We ran GGA-PBEsol on Ru2Ni3Cu2 in R-3m (remark: without LO-TO splitting) and found that its ω_max(Γ) is 292 1/cm.
When MnFe4Al3 in P4/mmm is calculated with GGA-PBEsol (remark: without LO-TO splitting), the ω_max(Γ) is 369 1/cm.
We ran PET-OMat-S (machine-learned potential) on Ta2Nb9 in C2/m (remark: without LO-TO splitting) and found that its ω_max(Γ) is 193 1/cm.
We ran GGA-PBEsol on Hf4ZrC2N3 in I4mm (remark: without LO-TO splitting) and found that its ω_max(Γ) is 597 1/cm.
We ran PET-OMat-S (machine-learned potential) on Co3AgCu2 in P3m1 (remark: without LO-TO splitting) and found that its ω_max(Γ) is 289 1/cm.
When Ti4TaRu3Cu2 in R3m is calculated with GGA-PBEsol (remark: without LO-TO splitting), the ω_max(Γ) is 264 1/cm.
We ran PET-MAD-S 1.6 (machine-learned potential) on ZrTi6Sb6 in P6/mmm (remark: without LO-TO splitting) and found that its ω_max(Γ) is 271 1/cm.
When Al2AsSb in R-3m is calculated with r²SCAN (remark: without LO-TO splitting), the ω_max(Γ) is 305 1/cm.
We ran PET-OMat-S (machine-learned potential) on Pd2Au3Sn2 in C2/m (remark: without LO-TO splitting) and found that its ω_max(Γ) is 159 1/cm.
We ran GGA-PBEsol on YGeS in I4/mmm (remark: without LO-TO splitting) and found that its ω_max(Γ) is 294 1/cm.
When Sc4Pd2AuIn in R-3m is calculated with MACE-MPA-0 (machine-learned potential) (remark: without LO-TO splitting), the ω_max(Γ) is 186 1/cm.
When LaZn2GaGe in Imm2 is calculated with GGA-PBEsol (remark: without LO-TO splitting), the ω_max(Γ) is 239 1/cm.
When Ag9Cu in P4/mmm is calculated with EAM (force field) (remark: without LO-TO splitting), the ω_max(Γ) is 197 1/cm.
When Fe2CoNi3 in Cmmm is calculated with MEAM (force field) (remark: without LO-TO splitting), the ω_max(Γ) is 286 1/cm.
When VCrFe in P4/nmm is calculated with PET-OMat-S (machine-learned potential) (remark: without LO-TO splitting), the ω_max(Γ) is 336 1/cm.
We ran EAM (force field) on Ti3Mo2 in R-3m (remark: without LO-TO splitting) and found that its ω_max(Γ) is 299 1/cm.